{"compound": "the gas-phase dissociative ionization e⁻ + YCp → Y⁺ + Cp + 2 e⁻", "method": "ωB97M-V//ωB97X-D3(BJ)", "remark": "not checked against measurements; a ground state's spin is unsure; spin-contaminated", "thermochemical threshold energy at 0 K [eV]": 10.22}
{"compound": "Ti2N (dititanium nitride)", "space_group": "P42/mnm, #136", "system": "nickel diffusing by the vacancy mechanism, substitutional on the Ti site, paired with V_Ti", "method": "optB86b-vdW on r²SCAN geometries", "remark": "not checked against measurements; activation energies built on it missed their lab check", "migration barrier (in all three dimensions) [eV]": 2.25, "top of the highest hop in which the guest moves (above the lowest guest-vacancy pair) [eV]": 1.34}
{"compound": "clean C54-TiSi2(001) slab", "system": "C atom (in C2H6AlCl; bonded to 3 H and Al, and to Ti of the surface; one of 2 alike) of reacted AlMe2Cl (inserted into a surface bond), adsorbed at an areal density of 0.64/nm²", "method": "r²SCAN+rVV10", "remark": "the thin slab distorts; the surface is metastable, as it has a lower form; other products may be lower", "shortest bond length C-H [Å]": 1.09, "longest bond length C-H [Å]": 1.11, "bond length C-Al [Å]": 2.04, "bond length C-Ti (to the surface) [Å]": 2.60, "height above the adsorbate-free surface's top heavy atom [Å]": 2.5}
{"compound": "antipolar Pbca phase of Hf0.5Zr0.5O2 with 3.12% of the cations replaced by Gd, another 3.12% by Ga and 1.56% of the O atoms removed for charge compensation", "system": "cell and ions relaxed to zero stress, single Hf15Zr15GdGaO63 SQS cell", "method": "PBEsol", "remark": "not checked against measurements", "shortest edge of the pseudocubic cell [Å]": 5.016, "middle edge of the pseudocubic cell [Å]": 5.074, "longest edge of the pseudocubic cell [Å]": 5.230}
{"compound": "hydroxylated α-Al2O3(0001) with 15.3 bridging OH/nm²", "system": "reaction O-H* + W(NtBu)2(NMe2)2 → O-W(NtBu)2(NMe2)* + HNMe2 (first ligand exchange), 1.37 nm² simulation cell", "method": "rev-vdW-DF2//r²SCAN+rVV10", "remark": "r2SCAN+rVV10 missed its lab check on barriers; a lower path may exist; other bonds change too", "reverse barrier (from the adsorbed products) [eV]": 0.46}
{"compound": "C2H2* dissociation to CHC* + H* on Si-terminated PtSi(011) (cell axes ordered b < a < c)", "method": "harmonic transition-state theory on r²SCAN+rVV10//rev-vdW-DF2", "remark": "the same calculation in rev-vdW-DF2 missed its lab check on barriers", "log10 of the forward rate constant in s⁻¹ (200 °C)": -9.2, "log10 of the forward rate constant in s⁻¹ (300 °C)": -5.0, "log10 of the forward rate constant in s⁻¹ (400 °C)": -2.1, "log10 of the backward rate constant in s⁻¹ (300 °C, per site at unit coverages)": -2.0, "log10 of the reaction probability per collision from the gas (300 °C)": -0.2}
{"compound": "TaSi2 (tantalum disilicide)", "space_group": "P6222, #180", "system": "one F atom captured by the Si monovacancy, F neighboring 1 Si and 1 Ta, vacancy creation included, reference states: F2(g) for added F, elemental silicon for removed Si", "method": "r2SCAN", "remark": "not checked against measurements", "solution energy (without zero-point energy) [eV]": 0.09, "solution energy (with zero-point energy) [eV]": 0.12}
{"compound": "amorphous Ga-Zn oxide (Ga:Zn = 1:5)", "system": "H atom (neighbours Zn at 1.73 Å (which has 4 O), Zn at 1.79 Å (4 O); nearest O at 2.27 and 2.48 Å) with the most spin in its sphere at interstitial H (charge 0; as H on metal; nearest metals Zn at 1.7 Å, Zn at 1.8 Å, Zn at 2.4 Å, Zn at 2.7 Å and Zn at 3.4 Å)", "method": "r2SCAN", "remark": "a learned potential made the glass; the structure isn't a minimum in HSE06; this form is never the stable one in HSE06", "net s spin on the atom (in its PAW sphere) [electrons]": 0.158}
{"compound": "amorphous SiO2 with 4.1 OH per nm²", "system": "reaction O-[C3H9Si]* + Hf(MeCp)2Me2 → O-Hf(MeCp)2Me* + [C3H9Si]Me (Hf(MeCp)2Me2 = dimethylbis(methylcyclopentadienyl)hafnium) at a full inhibitor layer of (dimethylamino)trimethylsilane (bound by SiMe3(NMe2) + H* → SiC3H9* + C2H7N; 2.8 per nm²), 1.45 nm² cell, gas at 10 Pa", "method": "transition-state theory on HSE06-D3(BJ)//r²SCAN+rVV10", "remark": "not checked against measurements; a higher saddle may lie on the way; one patch of a glass that a learned potential made; the slab has a lower form; with estimated vibrations", "log10 of the rate constant of the reaction from the adsorbed state in s⁻¹ (250 °C)": -19.0}
{"compound": "gas-phase abstraction reaction of H atoms with In(CH3)3 to give In(CH2)(CH3)2 and H2", "method": "ωB97X-D3(BJ)", "C-H distance (reacting bond in the first reactant) [Å]": 1.10, "C-H Mayer bond order (reacting bond in the first reactant)": 0.95, "Hirshfeld charge on the In in the first reactant [e]": 0.60, "Hirshfeld charge on the C at the reaction site in the first reactant [e]": -0.31}
{"compound": "dissociative electron capture by gaseous Mn(OAc)2 to form the Mn(OAc)⁻ anion and neutral OAc", "method": "r²SCAN-D4//ωB97X-D3(BJ)", "remark": "not checked against measurements", "thermochemical threshold energy at 0 K [eV]": 3.92}
{"compound": "nitrided SiO2 on Si(001)", "system": "Si dangling bond (backed by three Si, a model of the Pb1 centre) near the interface, 0.6 Å into the Si from interface 2", "method": "HSE06", "remark": "one site in one model", "net spin moment (charge state -1) [μB]": 0.00, "length of the Si atom's shortest bond, to Si (charge state -1) [Å]": 2.344, "intrinsic atomic orbital (IAO) charge of the Si atom (charge state -1) [e]": -0.37}
{"compound": "reactant complex of the gas-phase ligand exchange Ni(acac)2 + BH3 → NiH(acac) + BH2OC(CH3)(CHC(CH3)(O))", "system": "triplet; acac: acetylacetonate", "method": "ωB97X-D3(BJ)", "B-O distance (bond that the reaction forms) [Å]": 2.97, "B-O Mayer bond order (bond that the reaction forms)": 0.00}
{"compound": "step in which adsorbed CH2CH(CH)O and adsorbed O react to give adsorbed CH2CH(C)O and adsorbed OH on Rh(211)", "method": "optB88-vdW//rev-vdW-DF2", "remark": "the same calculation in rev-vdW-DF2 missed its lab check", "activation barrier from the separately adsorbed reactants [eV]": 1.38}
{"compound": "Ir(111)-(2×2)-O (θ = 1/4, fcc sites)", "system": "surface Ir atom (bonded to 9 Ir, and to O of the adsorbate; 1.2 Å below the adsorbate-free surface's top heavy atom) beside reacted AlMe2(OiPr) (split into C4H10AlO (on Ir and O) and CH3 (on O)), adsorbed at an areal density of 0.98/nm²", "method": "PBEsol ΔSCF on r²SCAN+rVV10 geometries", "remark": "its lab check passed, but had no case like this; other products may be lower", "core-level Ir 4f7/2 binding energy (from the Fermi level, calibrated to one measured line) [eV]": 60.78, "core-level Ir 4f7/2 binding-energy shift (relative to the substrate's own line) [eV]": -0.03}
{"compound": "β-silicon nitride", "system": "P_Si–Vac_N complex, charge -1, spin 1/2, on the N site with 3 Si at a mean 1.74 Å, about C1 symmetry, nucleus: Si with 3 N at 1.78 to 1.83 Å, 2.82 Å from the atom with the most spin", "method": "DD-PBE0 on HSE06 geometries", "remark": "this charge is never the stable one", "net spin on the atom (in its Voronoi cell) [electrons]": 0.198}
{"compound": "amorphous In-Ga-Zn-O (In:Ga:Zn = 1:2:1)", "system": "Zn atom (bonded to 4 O; to 5 O without the defect; 2.77 Å from the defect) at interstitial H (charge +1; as a hydroxyl; nearest metals Zn at 2.3 Å, Ga at 2.5 Å, In at 2.7 Å, Zn at 2.8 Å and Ga at 3.0 Å)", "method": "r2SCAN", "remark": "such values missed their lab check; a learned potential made the glass; includes a lasting rearrangement of the glass", "quadrupole coupling C_Q of ⁶⁷Zn [MHz]": 34.1, "field-gradient asymmetry η": 0.39}
{"compound": "AlN (aluminum nitride)", "system": "Ta_Al defect, charge q = 0, 2S = 2, n_def = 1×10²⁰ cm⁻³, direction-averaged", "method": "HSE06 (partly with r²SCAN force constants) + T-matrix and Boltzmann transport", "remark": "the same calculation in r2SCAN missed its lab check; leaves out scattering by the defect's spin or reorientation", "lattice thermal conductivity at 300 K (free paths limited by boundaries to 20 nm) [W/(m K)]": 27.8, "lattice thermal conductivity at 300 K (free paths limited by boundaries to 100 nm) [W/(m K)]": 53.7, "lattice thermal conductivity at 300 K (free paths limited by boundaries to 1000 nm) [W/(m K)]": 75.4}
{"compound": "Al(CH3)I2(a) → Al(CH3)I(a) + I(a) on the Mo(110) facet", "method": "harmonic transition-state theory on rev-vdW-DF2", "remark": "this method missed its lab check on barriers; the path may not begin at the reactant's pose", "log10 of the reaction probability per collision from the gas (300 °C)": 0.0}
{"compound": "a-In-Ga-Zn-O (In:Ga:Zn = 3:1:2) containing an O_i defect", "method": "DD-PBE0", "remark": "a learned potential made the glass; not checked against measurements, and a related check on crystals missed", "standard deviation over sites of the transition level (0/-2) [eV]": 0.16, "standard deviation over sites of the transition level above valence band (0/-2) [eV]": 0.16}
{"compound": "2H-MoSe2", "space_group": "P63/mmc", "system": "Ge on Se's site, in the growth that favours it most, with chemical potentials relative to the elements of 0 eV for Ge and -0.86 eV for Se", "method": "r²SCAN+rVV10 with HSE06 band edges", "remark": "the defect may not keep this charge in a larger cell; not checked against measurements", "formation energy with Fermi level at valence band top (charge +1) [eV]": 2.66}
{"compound": "bare Cu2O(111) surface", "system": "ordered monolayer of the thiol C6H5F9S (R-SH → RS* + H*, R = 1H,1H,2H,2H-perfluorohexyl, H* on a surface anion)", "method": "BEEF-vdW on rev-vdW-DF2 geometries", "remark": "not checked against measurements; a non-stoichiometric surface may be more stable; a small difference, which magnifies errors; at one density or more, includes a rearrangement of the surface", "reaction energy per added molecule (on going from 1.61 to 2.15 per nm², negative if favourable) [eV]": -1.8, "reaction energy per added molecule (on going from 2.15 to 3.23 per nm², negative if favourable) [eV]": -1.7}
{"compound": "amorphous InGaZnO4 (cooled at 3 K/ps)", "system": "O atom (bonded to 3 Ga; 3.84 Å from the defect) at interstitial H (charge -1; as H on metal; nearest metals In at 1.7 Å, Zn at 2.5 Å, Ga at 2.7 Å, Ga at 2.7 Å and Ga at 3.6 Å)", "method": "r2SCAN", "remark": "not checked against measurements; a learned potential made the glass; usually not the lowest form at this charge; includes a lasting rearrangement of the glass; without the cell's charged background, about 0.2 eV higher per unit of positive charge; with the core hole its sign may differ", "initial-state O 1s binding-energy shift (relative to its element's mean in the defect-free film) [eV]": 0.10, "initial-state O 1s binding-energy shift (relative to the same atom without the defect) [eV]": -0.02}
{"compound": "gaseous PO2H", "system": "name: hydridodioxophosphorus", "method": "ωB97M-V without VV10//ωB97X-D3(BJ)", "dipole moment [D]": 2.66}